rVV10 predicts that Sc4C2SSe (space group P-6m2) has a formation energy from the elements of -1.32 eV/atom.

PBEsol predicts that KNaC2N2 (space group C2/c) has a formation energy from the elements of -0.18 eV/atom.

HSE06 gives orthorhombic ZnPSe (space group No. 31) (remark: doubtful: it includes the strain energy of another functional's geometry) a formation energy from the elements of -0.11 eV/atom.

rev-vdW-DF2 gives triclinic Au2InAlS2Se2 (space group No. 1) a formation energy from the elements of -0.46 eV/atom.